Computed values

| formula | symmetry | theory | nearest neighbours (Mo–Rh) [Å] | nearest neighbours (Rh–Rh) [Å] | nearest neighbours (Rh–Zn) [Å] |
|---|---|---|---|---|---|
| tetragonal Mo₂Rh₉Zn | P4/mmm | r2SCAN | 2.61 | 2.68 | 2.70 |